{"compound": "Si dangling bond (backed by two O and one Si) with added O near the interface of SiO2 on Si(110)", "system": "1.4 Å into the amorphous SiO2 from interface 1", "method": "HSE06", "remark": "one site in one model; the site was built around H, so may be tight; a lower structure may be missing; the passivant also bonds to other atoms; not checked against measurements", "binding energy (positive if bound) relative to a free O atom (charge -1 before and after) [eV]": 8.40, "binding energy (positive if bound) relative to a free O atom (Fermi level at the VBM of Si) [eV]": 6.25, "binding energy (positive if bound) relative to a free O atom (Fermi level at mid-gap of Si) [eV]": 7.38, "binding energy (positive if bound) relative to a free O atom (Fermi level at the CBM of Si) [eV]": 7.99}